Calculated properties

At the GGA-PBEsol level, neutral N in an interstitial position in orthorhombic Mn2PtNi9 (space group Cmmm, orthorhombic) (24-atom supercell, referenced to the pure elements) shows a defect formation energy of -0.16 eV.

At the PBEsol+DMFT level, V substituting for Sn in Au5Sn (space group R32) (1 in 4) shows a highest long-lived on-site d-electron moment in the paramagnetic (PM) phase of 3.024 Bohr magnetons and a max. d-shell μ_inst of 3.271 Bohr magnetons.

According to r²SCAN, tetragonal CrTiCN (space group P4mm, tetragonal) has an electronic density of states near the Fermi level (within about 0.2 eV) of 0.356 states/eV per atom, a spin polarization near the Fermi level of 44.20 % and a maximum spin magnetic moment on a single atom of 2.440 Bohr magnetons.

According to TM, a neutral F interstitial in Cd6STe5 (space group P3m1) (36-atom cell, from the pure elements) (remark: doubtful: it includes the strain energy of another functional's geometry) has a defect formation energy of -2.22 eV.